First-principles data

- α-cristobalite SiO2(101) with 4.9 single silanols per nm², O atom (in C3H9O2Si; bonded to C and Si; accepting an H bond from O; one of 2 alike) of the adsorbed product of the step O-H* + SiMe(OMe)3 → O-SiMe(OMe)2* + MeOH, coverage 0.61 per nm²: r2SCAN ΔSCF on r2SCAN+rVV10 geometries (remark: not checked against measurements; the product may have lower forms) core-level O 1s binding-energy shift (relative to O bonded to C and Si in gaseous SiMe(OMe)3) 0.59 eV, initial-state part of the O 1s shift (relative to O bonded to C and Si in gaseous SiMe(OMe)3) 1.37 eV, final-state (screening) part of the O 1s shift (relative to O bonded to C and Si in gaseous SiMe(OMe)3) -0.78 eV